First-principles data

HISS gives Re3PtFe4 [Fmm2] (remark: doubtful: it includes the strain energy of another functional's geometry) a ΔE_mix vs. Pmma ReFe and Pmma PtFe of 421.1 meV atom⁻¹.